| compound | system | functional | remark | result |
|---|---|---|---|---|
| (101) surface of α-cristobalite SiO2 with a single-silanol density of 4.9 nm⁻² | C atom (bonded to 3 H and C; one of 3 alike) of intact adsorbed Y(MeCp)3, coverage 0.61 per nm² | HSE06 ΔSCF on r²SCAN+rVV10 geometries | its lab check passed, but had no case like this | BE(C 1s) relative to E_vac of the surface prior to adsorption (single-line experimental calibration) 290.11 eV |
| gaseous (1,5-cyclooctadiene)dimethylplatinum (PtMe2(cod)) | C atom (bonded to 2 H and 2 C; one of 4 alike), isolated molecule | PBEsol ΔSCF on r²SCAN+rVV10 geometries | its lab check passed, but lacked some of these elements | C 1s binding energy (referenced to the vacuum level, calibrated to one measured line) 290.67 eV; ΔBE(C 1s) vs. gas-phase CH4 (reference C bonded to 4 H) -0.17 eV |
| gaseous trimethoxyborane (B(OMe)3) | C atom (bonded to 3 H and O; one of 3 alike), isolated molecule | r²SCAN ΔSCF on r²SCAN+rVV10 geometries | - | C 1s binding energy (referenced to the vacuum level, calibrated to one measured line) 292.21 eV; ΔBE(C 1s) vs. gas-phase CH4 (reference C bonded to 4 H) 1.37 eV; C 1s CLS in the initial-state approximation, relative to C bonded to 4 H in an isolated CH4 molecule 1.71 eV; screening contribution to the C 1s binding energy shift with respect to C bound to 4 H atoms in gaseous CH4 -0.34 eV |
| bare Ru(0001) | C atom (bonded to 3 H and C) of intact adsorbed EtCOOH, coverage 0.99 per nm² | r²SCAN ΔSCF on r²SCAN+rVV10 geometries | its lab check passed, but had no case like this; the hole is probably overscreened in this small cell | Fermi-referenced C 1s XPS binding energy calibrated to a single measured peak 285.49 eV |